Computed values

bilayer with Sb2Te3 on top of MoSi2N4
functional: r2SCAN+rVV10 with HSE06 band edges
remark: this method failed a lab check: barrier for holes
VBM of MoSi2N4 relative to Sb2Te3: -0.877 eV

t-ZrO2 (001)/HfO2 (010) (Pbca)
functional: r2SCAN+rVV10
ideal work of separation (W_sep): 3.76 J m-2
smallest cross-interface atomic separation: 2.00 Å
interface dipole: 0.00 eV

Cmcm BaZnOS(010) on P42/nmc HgI2(001)
functional: r2SCAN+rVV10 with HSE06 band edges
VBM of BaZnOS relative to HgI2: 0.14 eV
CBM of BaZnOS relative to HgI2: 1.75 eV

GaSe monolayer supported on Re (0001)
functional: r2SCAN+rVV10 with HSE06 band edges
remark: this method failed a lab check: a barrier's change between two contacts, against spectra
Schottky barrier height for electrons: 0.719 eV
Schottky barrier height for holes: 2.269 eV